Computed values

Crystal, Space group, Case, Theory, Result
PbCdPt, Pnma, -, r²SCAN, E_form -0.23 eV atom⁻¹
TiAl2MgO6, R3, -, G0W0 with the Bethe-Salpeter equation (from r²SCAN), computed optical energy gap from BSE on top of G0W0 4.94 eV; G0W0-BSE energy of the first direct exciton 4.98 eV; computed electron–hole binding energy counted in the optical gap E_opt 1.28 eV
Ga4Ta, Im-3m, -, r²SCAN, E_form 0.03 eV atom⁻¹
ZnEuSbH, P4/nmm, -, r²SCAN, net magnetic moment μ 1.73 μB/atom
RhGe3P3, Cm, -, r²SCAN, atomic volume 17.9 Å³/atom
AlGaNa2Te4, I-42m, -, HSEsol, computed direct band gap 1.43 eV; computed band-gap energy (incl. SOC) 1.23 eV; density ρ 4.85 g cm⁻³; energy relative to competing phases 1 meV/atom
MnAgF3, R-3c, -, r²SCAN, atomic volume 13.5 Å³/atom
La2Ag2Cs2BrCl9, C2, element: Ag, "PET-MAD, harmonic (on a structure that the potential relaxed and DFT didn't)", "minimum optical mode frequency at Γ from a machine-learning force field (MLFF, imaginary modes negative) 18 cm-1; MLIP highest zone-center phonon frequency without the non-analytical correction 250 cm-1; minimum phonon frequency over cell-doubling q-points with a machine-learned interatomic potential (negative values denote imaginary frequencies) 13 cm-1; most negative phonon frequency (MLIP, 0 if no imaginary modes) 0 cm-1; phonon ω_max (MLIP) 255 cm-1; first moment of the normalised phonon DOS from a machine-learned potential 113 cm-1"
H3OAlF4, P2_1, -, HSE06, computed direct band gap 9.53 eV
MgRb2Cl2F2, I4/mmm, -, r²SCAN+rVV10, atomic volume 20.9 Å³/atom
TlNp2O6, P4/nmm, -, r²SCAN, E_form -2.76 eV atom⁻¹
Zr2Ba3TeO9, P-3m1, -, r²SCAN, density ρ 6.27 g cm⁻³; cohesive energy 6.02 eV atom⁻¹
Ga8CoY2, P4/mmm, -, r²SCAN, E_form -0.48 eV atom⁻¹
rhombohedral iron(III) fluoride, R-3c, -, r²SCAN+U with spin-orbit coupling, canting angle 0.43 °; canting-induced net magnetic moment per magnetic atom 0.038 Bohr magnetons
LuOF, P4/nmm, -, vdW-DF-cx, atomic volume 10.9 Å³/atom
PdCs2I4Cl2, I4/mmm, -, HSE06, computed electronic band gap 0.47 eV